r2SCAN+rVV10 predicts that Ce1 Cs2 I6 (Fm$\bar{3}$m) has a volume of 46 A^3/atom.

r2SCAN+rVV10 shifted to the HSE06 gap predicts that Cs1 Te1 Tl1 (C2/m) has a refractive index (589 nm, 37° from c) of 2.80, a refractive index along the b axis at 589 nm of 3.12 and a principal refractive index at 589 nm (20° from a) of 3.23.

r2SCAN+U shifted to the HSE06 gap gives Na2LiNiCl6 (P1) a long-wavelength limit of the optical refractive index n$_{∞}$ of 2.24, a high-frequency dielectric constant of 5.02, a real part of the complex refractive index at 589 nm of 1.47, a static electronic birefringence of 0.731, a birefringence at 589 nm of 1.255 and a direct absorption onset at α = 1 μm⁻¹ of 1.31 eV.

DFT (r2SCAN) predicts that Ir9 Pd1 W2 (P4/mmm) has an avg. Bader charge (W) of 1.39 e, an avg. Bader charge (Ir) of -0.31 e and an avg. Bader charge (Pd) of 0.03 e.